Computed values

At the HSE06 hybrid DFT level, a substitutional Sm impurity at the Mg site in kotoite (Mg3(BO3)2) (Wyckoff 4f, x = 0, y = 0.5, z = 0.19) (remark: 4f levels left out) shows an E(+1/-1) - E_VBM of 5.50 eV and an E_CBM - E(+1/-1) of 1.76 eV.